formula	space group	case	functional	remark	result
CuCoAl2	P4/mmm	neutral Co-on-Al antisite, 32-atom cell	GGA-PBE	-	DOS near E$_{F}$ (about ±0.4 eV) 0.486 states/eV per atom; spin polarisation near the Fermi level -8.25 %; net μ$_{spin}$ per cell 3.844 μB; highest spin moment of any atom 1.227 μB
NbIrGe	Pnma, no. 62	-	revPBE	-	DOS near E$_{F}$ (about ±0.4 eV) 0.489 states/eV per atom
Al$_{3}$N$_{2}$As	Imm2, no. 44	neutral As on the N site, 30-atom simulation cell	r²SCAN+SOC	-	DOS near E$_{F}$ (about ±0.4 eV) 0.113 states/eV per atom
LiBeIrCu	F-43m	Ni substituting for Ir, 25% Ni	GGA-PBE	doubtful	DOS near E$_{F}$ (about ±0.4 eV) 0.294 states/eV per atom
PbRu$_{3}$O$_{8}$	C2/m, no. 12	-	GGA-PBEsol	-	DOS near E$_{F}$ (about ±0.4 eV) 0.596 states/eV per atom
CaAg$_{3}$	Pm$\bar{3}$m, no. 221	-	GGA-PBE	doubtful	DOS near E$_{F}$ (about ±0.4 eV) 0.448 states/eV per atom
MgAg6Zn	P4/mmm	Al substituting for Mg, 1 in 4	GGA-PBEsol	-	DOS near E$_{F}$ (about ±0.4 eV) 0.277 states/eV per atom
Pt$_{4}$GeSi	Cmmm, no. 65	-	GGA-PBE	-	DOS near E$_{F}$ (about ±0.4 eV) 0.281 states/eV per atom
SrCuSb	P63/mmc	-	WC	-	DOS near E$_{F}$ (about ±0.4 eV) 0.116 states/eV per atom
cubic ReO3	Pm-3m	neutral Re vacancy, 32-atom cell	GGA-PBE	doubtful	DOS near E$_{F}$ (about ±0.4 eV) 0.284 states/eV per atom
TaMoN$_{2}$	P3m1, no. 156	W on the Mo site (site 2 of 2), 1 out of 8	GGA-PBE	-	DOS near E$_{F}$ (about ±0.4 eV) 0.312 states/eV per atom
Hf$_{6}$CoBi$_{2}$	P$\bar{6}$2m, no. 189	-	WC	-	DOS near E$_{F}$ (about ±0.4 eV) 0.731 states/eV per atom
R8 Ge	-	substitutional As impurity (site 1 of 2), 1 out of 32	GFN1-xTB (tight binding)	-	DOS near E$_{F}$ (about ±0.4 eV) 0.194 states/eV per atom
TaNb2N3	P21/m	F substituting for N (next to 3 Nb and 3 Ta), 8.33% F	GGA-PBEsol	-	DOS near E$_{F}$ (about ±0.4 eV) 0.410 states/eV per atom
ordered SnS₀.₅Se₀.₅Te	No. 156	-	PBE+D3(BJ)	-	DOS near E$_{F}$ (about ±0.4 eV) 0.381 states/eV per atom
Nb$_{2}$C	P$\bar{3}$m1, no. 164	neutral Nb-site vacancy, 27-atom simulation cell	GGA-PBE	-	DOS near E$_{F}$ (about ±0.4 eV) 0.554 states/eV per atom
YRu$_{3}$Si$_{2}$	P6/mmm, no. 191	-	RPBE	-	DOS near E$_{F}$ (about ±0.4 eV) 0.825 states/eV per atom
TiSeTe	P-6m2	P substituting for Te, 1 in 8	optB88-vdW	-	DOS near E$_{F}$ (about ±0.4 eV) 0.676 states/eV per atom
Nb	-	-	GGA-PBEsol	doubtful	DOS near E$_{F}$ (about ±0.4 eV) 1.347 states/eV per atom
GeSi4C4Sn	Cm	neutral C vacancy (site 1 of 4), 30-atom cell	BLYP	-	DOS near E$_{F}$ (about ±0.4 eV) 0.189 states/eV per atom
Hf$_{4}$Zr$_{2}$C$_{5}$N	Pm, no. 6	-	GGA-PBEsol	-	DOS near E$_{F}$ (about ±0.4 eV) 0.162 states/eV per atom; Hf$_{2}$ZrN$_{3}$–Hf$_{2}$ZrC$_{3}$ mixing energy (P2/m endmembers as reference) -35.09 meV per atom
TiWCu	P3m1, no. 156	neutral Cu on the W site, 27-atom simulation cell	GGA-PBEsol	-	DOS near E$_{F}$ (about ±0.4 eV) 1.109 states/eV per atom
TaWGe$_{2}$Si$_{2}$	Cm, no. 8	-	GGA-PBEsol	-	DOS near E$_{F}$ (about ±0.4 eV) 0.259 states/eV per atom; WGeSi–TaGeSi mixing energy (Cm endmembers as reference) -2.762 meV per atom
D023 HfAl$_{3}$	I4/mmm, no. 139	-	GGA-PBE	doubtful: it relaxed to a cell whose proportions differ from the given one's by over 8%	DOS near E$_{F}$ (about ±0.4 eV) 0.265 states/eV per atom
HfTa$_{4}$C$_{5}$	R$\bar{3}$m, no. 166	N on the C site (site 1 of 3), 5% N substitution	optB88-vdW	-	DOS near E$_{F}$ (about ±0.4 eV) 0.273 states/eV per atom
NiAs-type ZrTe (11$\bar{2}$0)	P6$_{3}$/mmc, no. 194	5.5 Å thick film	LDA	-	DOS near E$_{F}$ (about ±0.4 eV) 0.711 states/eV per atom
HfTiN$_{2}$	C2/m, no. 12	-	GGA-PBEsol	-	DOS near E$_{F}$ (about ±0.4 eV) 0.389 states/eV per atom
TaWMoP$_{3}$	P3m1, no. 156	-	GGA-PBEsol	-	DOS near E$_{F}$ (about ±0.4 eV) 0.412 states/eV per atom
TaNbN$_{2}$	P3m1, no. 156	Mo on the Ta site (site 3 of 3), 11.1% Mo substitution	LAK	-	DOS near E$_{F}$ (about ±0.4 eV) 0.127 states/eV per atom
LaRu3Si2	P6/mmm	Ba substituting for La, 1 in 6	GGA-PBEsol	-	DOS near E$_{F}$ (about ±0.4 eV) 0.555 states/eV per atom
ScSbSeTe2	R3m	Cl substituting for Te (next to 3 Sc), 25% Cl	PBE+D3(BJ)	-	DOS near E$_{F}$ (about ±0.4 eV) 0.451 states/eV per atom
VWN$_{2}$	Imm2, no. 44	Ni on the vanadium site, 1 out of 8	r²SCAN+rVV10	-	DOS near E$_{F}$ (about ±0.4 eV) 0.394 states/eV per atom